First-principles data

1. alpha-Mg3Bi2 (P-3m1, no. 164): PET-OMAD-S (machine-learned potential) (remark: without LO-TO splitting) highest optical phonon frequency at Γ 223 1/cm
2. WMoN2 (P3m1): PET-OMat-S (machine-learned potential) polycrystalline shear modulus in the Voigt-Reuss-Hill approximation 65.83 GPa, E_Hill 183.0 GPa, elastic stiffness constant C11 337.7 GPa, elastic stiffness constant C12 222.0 GPa, elastic stiffness constant C13 205.2 GPa, elastic stiffness constant C33 631.5 GPa